Simulation summary

formula	symmetry	system	functional	DOS within ~0.4 eV of E_F [states/eV per atom]
intermetallic Cu4In	C2/c	-	HISS	0.220
La4Ca2As3N2	I4/mmm	neutral O interstitial defect, supercell of 33 atoms	SG4	0.148
Ru6NiAl7	R-3	Sn substituting for Al (next to 2 Ni and 6 Ru), 1 in 14	WC	0.661
HfZrSnN (hafnium zirconium tin nitride)	P-6m2	neutral antisite Zr on the Hf sublattice, supercell of 32 atoms	rev-vdW-DF2	0.441
ordered Ta0.5Nb0.5N	P-3m1	O atom occupying a N lattice site (next to 6 Ta), doped with 16.7% oxygen	DFT-LDA	0.329
intermetallic Pt2Ag	P3	neutral Ag vacancy (next to 3 Ag and 9 Pt), supercell of 36 atoms	r²SCAN+SOC	0.799
Ti5TaC4Si2	P-3m1	vanadium atom occupying a Ti lattice site (site 1 of 3), 1/20 substitution	DFT (r2SCAN)	0.322
LaZnIn	P63mc	Mg substituting for Zn, 1 in 8	DFT-LDA	0.394